compound  space group  system  theory  remark  result
Sn2PtS6  C2/m, monoclinic  free-standing 2D crystal, 1 layer thick  rVV10  -  ionization potential 6.49 eV
Ta6Mo  I4/mmm  Sn substituting for Ta (site 2 of 3), 1 in 30  TM  doubtful: it includes the strain energy of another functional's geometry  substitution energy -0.44 eV
(1 0 0) Nb6WPt surface  I4/mmm, tetragonal  9.2 Å thick layer  GGA-PBEsol  -  surface energy 2.51 J/m2
CrFeAs  P-62m, hexagonal  W-for-Cr substitution (W(Cr)), 1 in every 9 substituted  MACE-MPA-0 (machine-learned potential)  not the ground state  substitution energy 0.38 eV
LaY4Ag  P4/mmm, tetragonal  -  rev-vdW-DF2  -  density of states within about 0.2 eV of the Fermi level 1.651 states/eV per atom
Ti12Ir2CuNi  Fm-3  -  r²SCAN  -  volume 15.4 Å³/atom
Li2Nb2Se3S  P3m1, trigonal  -  GGA-PBEsol  -  elastic Debye temperature 391.2 K
niobium monoxide (NbO)  Pm-3m, cubic  Er-for-Nb substitution (Er(Nb)), 1 in every 12 substituted  GGA-PBEsol  -  net spin moment of the cell 2.423 μB; largest spin moment on one atom 2.567 μB
NbRu2Al  Fm-3m  V substituting for Ru, 1 in 16  r2SCAN+rVV10  -  substitution energy 1.12 eV
ZrNH  F-43m, cubic  -  r²SCAN  -  volume 10.5 Å³/atom
Ca2ZnNSb  P4/mmm, tetragonal  neutral Zn vacancy (V(Zn)), 30-atom supercell  GGA-PBEsol  -  density of states within about 0.4 eV of the Fermi level 0.259 states/eV per atom
Hf3SnSe8  P2/m, monoclinic  free-standing 2D crystal, 1 layer thick  SCAN+rVV10  -  formation energy -1.09 eV/atom
(11-20) CrTi2MoN4 surface  P3m1, trigonal  4.2 Å thick layer  HSE  doubtful: the average over energy may be far from the value at the Fermi level itself, and can even change the other way  density of states within about 0.2 eV of the Fermi level 0.306 states/eV per atom
hexagonal Ga2S3  P61  Sb substituting for Ga (site 1 of 2), 1 in 12  GGA-PBEsol  -  substitution energy 1.90 eV
1T-ZrS2  P-3m1  -  rVV10  -  volume 23.1 Å³/atom
(1 0 1) Hf4NiAl surface  P4/mcc, tetragonal  8.1 Å thick layer  r2SCAN+rVV10  -  density of states within about 0.2 eV of the Fermi level 0.981 states/eV per atom